DFT results

## Sr2Pd2In [P-1], Ag substituting for In, 1 in 6
DFT-r2SCAN results
substitutional energy: 1.00 eV

## ZrPtSi2 [Pmn21], As substituting for Si (next to 4 Pt, 3 Si and 3 Zr), 25% As
DFT (LDA) results
mean density of states in a window of roughly ±0.4 eV centred on E_F: 0.489 states/eV per atom

## GaAl3N4 [P3m1], S substituting for N (site 1 of 4), 1 in 16
DFT (LDA) results
a: 3.146 Å
lattice constant c: 10.19 Å
mean dopant–neighbour distance over the 4 closest atoms: 2.243 Å
change in average atomic volume: 4.351 %

## pyrite-type PtBi₂ [Pa-3], neutral interstitial Bi, 24-site supercell
RPBE results
mean density of states in a window of roughly ±0.4 eV centred on E_F: 0.415 states/eV per atom

## Ti₄FeCo₃ intermetallic [Im-3m]
DFT-PBE results
magnetic moment: 0.34 μB/atom

## tetradymite-type Bi₂Te₂Se [R-3m], 2D sheet, number of layers: 1
r²SCAN+D3(BJ) results
average electron effective mass: 0.11 m₀

## ScNbGa2, (110) film, about 8 Å thick, with Ta for the outermost Nb
DFT-PBE results
mean density of states in a window of roughly ±0.2 eV centred on E_F: 0.741 states/eV per atom

## Ni [Fm-3m]
DFT-r2SCAN results
mean density of states in a window of roughly ±0.4 eV centred on E_F: 1.201 states/eV per atom
spin polarisation of the electronic states near the Fermi level: -77.29 %
maximum spin magnetic moment on a single atom: 0.739 μB
lab value: ordered moment = 0.6 μB (fcc, for Ni, 0 K, neutron diffraction)

## HfO2 [P42/nmc], (100) surface, 5.3 Å film
DFT (LDA) results
remark: doubtful: it includes the strain energy of another functional's geometry
E_surf: 2.17 J/m^2

## ordered In₀.₅Al₀.₅N [R-3m]
SevenNet-0 (machine-learned potential) results
V/N: 10.8 Å³ per atom

## rock-salt ScP [Fm-3m], (110) surface, 7.4 Å film
DFT (LDA) results
mean density of states in a window of roughly ±0.2 eV centred on E_F: 0.228 states/eV per atom

## monoclinic GaAlO3 [C2/m], (100) surface, 17.5 Å film
DFT-PBEsol results
E_surf: 0.77 J/m^2